Simulation summary

| crystal | space group | method | formation energy per atom [eV per atom] |
|---|---|---|---|
| LiCu2Ag2Zn4 | Immm | DFT-r2SCAN | -0.1 |
| NbPt4Pd2 | C2/m | DFT-PBEsol | -0.4 |